DFT results

Compound	Space group	Case	Method	Remark	Result
ZrSn2PtSe8	P2/m	sheet, 1 layer	PBE+D3(BJ)	-	electron affinity 5.40 eV
K3NaH4	Pm-3m, #221	-	GGA-PBE	-	shear modulus (Hill average) 12.00 GPa; Young's modulus (Hill average) 28.74 GPa; Poisson's ratio (Hill average) 0.197; longitudinal speed of sound in a polycrystal 4.700 km/s; transverse speed of sound in a polycrystal 2.887 km/s; elastic Debye temperature 344.9 K
ZnGa2O4 spinel	-	neutral Ga-on-Zn antisite defect, 28-site supercell	r²SCAN	-	calculated widest gap near the Fermi level 2.814 eV; calculated gap between filled and empty levels 0.000 eV
NaCdSb	Pnma, #62	Te on the Sb site, Te doping level: 25%	PBEsol+D3	-	calculated gap between filled and empty levels 0.000 eV
rutile CrO2	P42/mnm	(001) surface, 5.8 Å film	LDA	-	ionization energy 6.35 eV
InGa4P5	Cm, #8	-	GGA-PBEsol	-	formation energy -0.35 eV per atom
Ti2HfSnS8	C222, #21	-	PET-OMAD-S (machine-learned potential)	-	highest zone-centre vibration of the computed cell 397.9 cm⁻¹
TiS2	I4_1/amd, #141	neutral Ti vacancy, 24-site supercell, μ_S at the S-rich limit	PET-OMat-S+D3(BJ) (machine-learned potential)	-	formation energy 3.12 eV
antifluorite Mg2Sn	-	(1 1 1) surface, film thickness 11.8 Å	revPBE	-	ionization energy 3.29 eV
ZnWO4	P2/c, #13	Cu on the Zn site, 1-in-4 replacement	MS2	doubtful: it includes the strain energy of another functional's geometry	substitution energy 1.89 eV
InAlAsSb	Pmm2, #25	-	GGA-PBEsol	-	bulk modulus 55 GPa
CsAg3S2	C2/m	Cl substituting for S (site 1 of 2), 25% Cl	GGA-PBEsol	-	lattice constant a 15.49 Å; lattice constant b 4.171 Å; lattice constant c 9.370 Å; mean distance from the doped site to its 4 nearest neighbours 2.907 Å; change in volume per atom 2.018 %